Computed values

InGaZnO4 in P2/m, Tc on Ga's site, Ga and Zn ordered in rows, charge +3, spin 1/2, about Cs symmetry, nucleus: O with 1 Tc at 1.84 Å and 3 In at 2.34 to 2.38 Å, 1.84 Å from the atom with the most spin
functional: r²SCAN on HSE06 geometries
quadrupole coupling eQVzz/h of ¹⁷O: 2.62 MHz
net spin on the atom (in its Voronoi cell): 0.080 electrons

monoclinic hafnium(IV) oxide in P21/c, Cu incorporated on the Hf sublattice (CuHf), charge +1, spin 1, about C1 symmetry, nucleus: O with 1 Cu at 1.84 Å and 2 Hf at 2.32 to 2.41 Å, with the most spin
functional: r²SCAN on HSE06 geometries
remark: a lower, rearranged state exists; the ground state is unsure
quadrupole coupling eQVzz/h of ¹⁷O: -8.77 MHz
net spin on the atom (in its Voronoi cell): 0.742 electrons

β-gallium sesquioxide, missing Ga atom complexed with H in an interstitial position (V_Ga–H_i), charge -1, spin 1/2, on the Ga site with 4 O at a mean 1.84 Å, about Cs symmetry, nucleus: O with 2 Ga at 1.98 Å, with the most spin
functional: r²SCAN on HSE06 geometries
quadrupole coupling eQVzz/h of ¹⁷O: -13.9 MHz
net spin on the atom (in its Voronoi cell): 0.890 electrons

α-quartz silicon(IV) oxide, Pb incorporated on the Si sublattice (PbSi), charge +1, spin 1/2, about C1 symmetry, nucleus: O with 1 Si at 1.70 Å and 1 Pb at 2.21 Å, with the most spin
functional: r²SCAN on HSE06 geometries
remark: HSE06, which gave the structure, may spread the hole too far
quadrupole coupling eQVzz/h of ¹⁷O: -9.16 MHz
net spin on the atom (in its Voronoi cell): 0.676 electrons

hafnium zirconate in Pc, Ti incorporated on the Hf sublattice (TiHf), polar orthorhombic phase, Hf and Zr in alternate (001) planes, charge +1, spin 1/2, about C1 symmetry, nucleus: O with 2 Hf at 2.02 to 2.20 Å and 1 Zr at 2.15 Å, 5.08 Å from the atom with the most spin
functional: r²SCAN on HSE06 geometries
remark: a lower, rearranged state exists
quadrupole coupling eQVzz/h of ¹⁷O: 1.58 MHz
net spin on the atom (in its Voronoi cell): 0.022 electrons

zinc monoxide, Au incorporated on the Zn sublattice (AuZn), charge +2, spin 1/2, about Cs symmetry, nucleus: O with 4 Zn at 1.94 to 1.98 Å, 3.09 Å from the atom with the most spin, mean of 2 alike
functional: r²SCAN on HSE06 geometries
quadrupole coupling eQVzz/h of ¹⁷O: -0.68 MHz
net spin on the atom (in its Voronoi cell): 0.038 electrons

baddeleyite (zirconium(IV) oxide), missing O atom (VO), charge +1, spin 1/2, on the O site with 3 Zr at a mean 2.09 Å, about C1 symmetry, nucleus: O with 4 Zr at 2.10 to 2.28 Å, 4.98 Å from the atom with the most spin
functional: DD-PBE0 on HSE06 geometries
remark: the sign means little, as η is near 1
quadrupole coupling eQVzz/h of ¹⁷O: -0.67 MHz

β-trisilicon tetranitride, Al incorporated on the Si sublattice complexed with O in an interstitial position (Al_Si–O_i), charge +1, spin 1, about C1 symmetry, nucleus: O with 1 N at 1.45 Å and 1 Al at 1.92 Å, part of the defect, 3.63 Å from the atom with the most spin
functional: PBEsol on HSE06 geometries
remark: the sign means little, as η is near 1
quadrupole coupling eQVzz/h of ¹⁷O: -14.5 MHz